First-principles data

When CHOH* → CH* + OH* on Ru(0001) is calculated with r²SCAN+rVV10//rev-vdW-DF2 (remark: the same calculation in rev-vdW-DF2 missed its lab check), the Ea from the adsorbed reactant is 0.38 eV.
We ran r²SCAN+rVV10//rev-vdW-DF2 on the reaction AlCl* → Al* + Cl* on Al-terminated θ-CuAl2(001) (remark: the same calculation in rev-vdW-DF2 missed its lab check) and found that its Ea from the adsorbed reactant is 0.22 eV and its transition-state energy referenced to the vapour-phase reactant is -1.77 eV.
When the decomposition of surface-bound MoO₂Cl to surface-bound MoO₂ and chlorine adatom on Mo(321) is calculated with optB88-vdW//rev-vdW-DF2 (remark: the same calculation in rev-vdW-DF2 missed its lab check), the Ea from the adsorbed reactant is 0.20 eV.
We ran r²SCAN+rVV10//rev-vdW-DF2 on surface decomposition of SiCl₂I* to SiClI* + Cl* on the Si termination of tetragonal-phase MoSi₂(112) (remark: the same calculation in rev-vdW-DF2 missed its lab check; the saddle has no imaginary mode on a rigid slab) and found that its Ea from the adsorbed reactant is 0.19 eV.
When the reaction vtms* → Si(CH3)3* + CH2CH* on Cu(111) (vtms: vinyltrimethylsilane, SiC5H12) is calculated with r²SCAN+rVV10//rev-vdW-DF2 (remark: the same calculation in rev-vdW-DF2 missed its lab check), the Ea from the adsorbed reactant is 0.80 eV and the transition-state energy referenced to the vapour-phase reactant is -0.11 eV.
When the reaction SiH2I* → SiH2* + I* on Ni/Si-terminated NiSi(010) (axes b < a < c) is calculated with optB88-vdW//rev-vdW-DF2 (remark: the same calculation in rev-vdW-DF2 missed its lab check), the Ea from the adsorbed reactant is 0.29 eV.
We ran RPBE//rev-vdW-DF2 on splitting of chemisorbed HF into fluorine and hydrogen adatoms on Rh(111) pre-covered by fluorine at 13.9 atoms/nm² (slab cell with a surface area of 1.01 nm²) (remark: an adsorbed state may be short-lived; the reactant is unbound in this method, so this means little) and found that its Ea from the adsorbed reactant is 2.38 eV.
When the surface reaction Ru(cyclo[CCHCHCHCHCH])(ads) → Ru(ads) + cyclo[CCHCHCHCHCH](ads) on RuAl(100) (Al termination) is calculated with r²SCAN+rVV10//rev-vdW-DF2 (remark: the same calculation in rev-vdW-DF2 missed its lab check; only an estimate, as no saddle converged), the Ea from the adsorbed reactant is 1.14 eV.
We ran r²SCAN+rVV10//rev-vdW-DF2 on CH₃CHCH₃* dissociation into CH₃CCH₃* and H* on the Si-terminated C49-TiSi₂(021) surface (a < c < b) (remark: the same calculation in rev-vdW-DF2 missed its lab check; the saddle has no imaginary mode on a rigid slab) and found that its Ea from the adsorbed reactant is 1.13 eV.
When the reaction Mo(NH)(PF3)3* → MoN(PF3)3* + H* on Mo/N-terminated β-Mo2N(001) is calculated with rev-vdW-DF2 (remark: this method missed its lab check), the Ea from the adsorbed reactant is 1.22 eV.
We ran RPBE//rev-vdW-DF2 on the decomposition of surface-bound H₂O₂ to surface-bound OOH and hydrogen adatom on Ir(111) (remark: further bonds break past the saddle) and found that its Ea from the adsorbed reactant is 0.63 eV and its transition-state energy referenced to the vapour-phase reactant is 0.55 eV.
We ran optB88-vdW//rev-vdW-DF2 on the reaction Al(CH3CH(CH2)CH3)(Cp)* → Al(Cp)* + CH3CH(CH2)CH3* on Al/Ni-terminated NiAl(110) (remark: the same calculation in rev-vdW-DF2 missed its lab check) and found that its Ea from the adsorbed reactant is 0.40 eV.